First-principles data

HSE06 predicts that O8 Pb1 Th3 (P4/nbm) has an enthalpy of formation of -3.18 eV/atom.